According to r2SCAN on HSE06 geometries, the point defect Si_{i} in 4H-SiC (4H, charge state -1, S = 1/2, approximately C1 symmetry) (remark: this charge is never the stable one) has a N↑ − N↓ summed over all C atoms of 0.34 electrons and a N↑ − N↓ summed over all Si atoms of 0.66 electrons.
According to DD-PBE0 on HSE06 geometries, C on Si's site next to C on Si's site in α-quartz SiO2 [P3221] (charge +1, spin 1/2, about C1 symmetry) has a N↑ − N↓ summed over all C atoms of 0.00 electrons, a N↑ − N↓ summed over all O atoms of 1.00 electrons and a N↑ − N↓ summed over all Si atoms of 0.00 electrons.
According to DD-PBE0 on HSE06 geometries, a N_{C}-Va_{C} pair in diamond (C) (-1 charge state, spin-1, near-C_3v symmetry) has a N↑ − N↓ summed over all C atoms of 1.99 electrons and a N↑ − N↓ summed over all N atoms of 0.01 electrons.
At the r2SCAN on HSE06 geometries level, C on N's site next to interstitial O in beta-Si3N4 [P63/m] (charge +2, spin 1/2, on the N site with 3 Si at a mean 1.73 Å, about C1 symmetry) shows a N↑ − N↓ summed over all C atoms of 0.70 electrons, a N↑ − N↓ summed over all N atoms of 0.17 electrons, a N↑ − N↓ summed over all O atoms of 0.05 electrons and a N↑ − N↓ summed over all Si atoms of 0.08 electrons.
At the DD-PBE0 on HSE06 geometries level, the point defect C_{N} in Si2N2O [Cmc21, orthorhombic] (spin-1/2 center with charge 0 and roughly C1 symmetry) shows a N↑ − N↓ summed over all C atoms of 0.81 electrons, a N↑ − N↓ summed over all N atoms of 0.08 electrons, a N↑ − N↓ summed over all O atoms of 0.06 electrons and a N↑ − N↓ summed over all Si atoms of 0.06 electrons.
At the r2SCAN on HSE06 geometries level, a Ga_{Si}-C_{i} pair in Si (q = 0, S = 1/2, approximately C_2v symmetry) shows a N↑ − N↓ summed over all C atoms of 0.61 electrons, a N↑ − N↓ summed over all Ga atoms of -0.01 electrons and a N↑ − N↓ summed over all Si atoms of 0.40 electrons.